Computed values

Task: estimate the GGA-PBEsol result for CeNiMg (space group #189).
Answer: mean density of states in a window of roughly ±0.2 eV centred on EF 1.829 states/eV per atom

Task: estimate the r²SCAN result for Zr4SnC2Sb (space group #187) (at a pressure of 6 GPa).
Answer: mean density of states in a window of roughly ±0.2 eV centred on EF 0.450 states/eV per atom

Task: estimate the r²SCAN result for ZnAu2Ga (space group #194) (at a pressure of 10 GPa).
Answer: mean density of states in a window of roughly ±0.2 eV centred on EF 0.172 states/eV per atom

Task: estimate the HSE result for YAgPb (space group #194).
Answer: mean density of states in a window of roughly ±0.2 eV centred on EF 0.277 states/eV per atom, Hill shear modulus 38.33 GPa, isotropic Young's modulus in the Voigt–Reuss–Hill (VRH) scheme 96.61 GPa, C11 139.3 GPa, C12 57.79 GPa and C13 37.54 GPa

Q: What does LDA give for Hf3ZrCN2 (space group #160) (uniaxially strained by +1.5% along [11-20])?
A: The mean density of states in a window of roughly ±0.2 eV centred on EF is 0.457 states/eV per atom.

Q: What does AM05 give for Hf2Se (space group #194)?
A: The mean density of states in a window of roughly ±0.2 eV centred on EF is 0.402 states/eV per atom.

Task: estimate the vdW-DF2 result for Ba4MgAgSn4 (space group #8).
Answer: mean density of states in a window of roughly ±0.2 eV centred on EF 0.476 states/eV per atom

Task: estimate the r²SCAN result for K2BaIrO5 (space group #71).
Answer: mean density of states in a window of roughly ±0.2 eV centred on EF 0.678 states/eV per atom

Task: estimate the GGA-PBEsol result for Zr2CoRh (space group #65).
Answer: mean density of states in a window of roughly ±0.2 eV centred on EF 0.907 states/eV per atom

Task: estimate the SCAN result for VGe2 (space group Fddd).
Answer: mean density of states in a window of roughly ±0.2 eV centred on EF 0.642 states/eV per atom

Task: estimate the SG4 result for Pt3AgCu4 (space group #25).
Answer: mean density of states in a window of roughly ±0.2 eV centred on EF 0.497 states/eV per atom

Task: estimate the HSE result for AuAg2Te2 (space group #12).
Answer: mean density of states in a window of roughly ±0.2 eV centred on EF 0.117 states/eV per atom

Q: What does HSE give for Au5Ag4Sb (space group #156)?
A: The mean density of states in a window of roughly ±0.2 eV centred on EF is 0.216 states/eV per atom.

Task: estimate the mBEEF result for Hf4MgGaN2 (space group #187).
Answer: mean density of states in a window of roughly ±0.2 eV centred on EF 0.394 states/eV per atom

Task: estimate the GGA-PBEsol result for Hf2V3Co (space group R-3m) (at 15 GPa).
Answer: mean density of states in a window of roughly ±0.2 eV centred on EF 0.859 states/eV per atom

Q: What does GGA-PBEsol give for TiGa7 (space group Fm-3m)?
A: The mean density of states in a window of roughly ±0.2 eV centred on EF is 0.529 states/eV per atom.

Task: estimate the mBEEF result for Au5Zn4Ge (space group #123) (at a pressure of 8 GPa).
Answer: mean density of states in a window of roughly ±0.2 eV centred on EF 0.212 states/eV per atom

Q: What does r²SCAN give for WPd6Ga (space group #123) ((100) plane strained biaxially by -2%)?
A: The mean density of states in a window of roughly ±0.2 eV centred on EF is 0.645 states/eV per atom, the elastic strain energy is 10.57 meV atom⁻¹ and the mean in-plane normal stress in the tension-positive convention is -5.953 GPa.

Q: What does GGA-PBEsol give for AuCu2AsSe4 (space group #111)?
A: The mean density of states in a window of roughly ±0.2 eV centred on EF is 0.615 states/eV per atom.

Q: What does PBEsol+SOC give for Pb2MnWO6 (space group #225)?
A: The mean density of states in a window of roughly ±0.2 eV centred on EF is 0.214 states/eV per atom, the max. atomic spin moment ms is 4.268 μB and the maximum absolute site-resolved orbital moment m_orb is 0.019 μB.

Task: estimate the r²SCAN result for PdInSb4 (space group #123) (lattice parameters set to PdAgSb4 values).
Answer: mean density of states in a window of roughly ±0.2 eV centred on EF 0.504 states/eV per atom

Task: estimate the MS2 result for Al3S2 (space group #166).
Answer: mean density of states in a window of roughly ±0.2 eV centred on EF 0.408 states/eV per atom

Q: What does vdW-DF-cx give for SrCuS2 (space group #63)?
A: The mean density of states in a window of roughly ±0.2 eV centred on EF is 0.146 states/eV per atom.

Task: estimate the LDA result for Pt2Te (space group #194).
Answer: mean density of states in a window of roughly ±0.2 eV centred on EF 0.481 states/eV per atom

Task: estimate the WC result for NbAu2 (space group #227).
Answer: mean density of states in a window of roughly ±0.2 eV centred on EF 1.756 states/eV per atom

Q: What does LDA give for NbSe (space group #194)?
A: The mean density of states in a window of roughly ±0.2 eV centred on EF is 0.728 states/eV per atom and the average Fermi velocity is 5.012 10⁵ m/s.

Q: What does r²SCAN give for Ti5NbC2 (space group #6)?
A: The mean density of states in a window of roughly ±0.2 eV centred on EF is 0.689 states/eV per atom.

Q: What does r²SCAN give for ordered Ta0.5Nb0.5S4 (space group #89)?
A: The mean density of states in a window of roughly ±0.2 eV centred on EF is 0.195 states/eV per atom.

Task: estimate the SCAN result for Cr2VWN4 (space group P3m1) (remark: doubtful: the average over energy may be far from the value at the Fermi level itself, and can even change the other way).
Answer: mean density of states in a window of roughly ±0.2 eV centred on EF 0.448 states/eV per atom

Task: estimate the GGA-PBEsol result for TiRh2Al (space group #123).
Answer: mean density of states in a window of roughly ±0.2 eV centred on EF 0.750 states/eV per atom and average Fermi velocity 3.060 10⁵ m/s

Q: What does rev-vdW-DF2 give for AsS (space group #12)?
A: The mean density of states in a window of roughly ±0.2 eV centred on EF is 0.091 states/eV per atom.

Task: estimate the OFR2 result for CaScAl6 (space group P4/mmm) (+3% biaxial strain in the (001) plane, other dimensions held).
Answer: mean density of states in a window of roughly ±0.2 eV centred on EF 0.370 states/eV per atom